Computed values

Calculations on the reaction O-H* + AlEt3 → O-AlEt2* + C2H6 (AlEt3 = triethylaluminium) at a full inhibitor layer of (dimethylamino)trimethylsilane (bound by SiMe3(NMe2) + H* → SiC3H9* + C2H7N; 2.8 per nm²), less one molecule per cell, on a-SiO2 (4.1 OH/nm²) (lateral cell area: 1.45 nm²) with r2SCAN+rVV10 (remark: one patch of a glass that a learned potential made; the slab has a lower form) yield a reacting H-C distance at the transition state of 1.64 Å, a reacting Al-O distance at the transition state (shorter of two) of 1.97 Å, a reacting Al-O distance at the transition state (longer of two) of 2.94 Å, a reacting O-H distance at the transition state of 1.09 Å and a reacting Al-C distance at the transition state of 2.11 Å.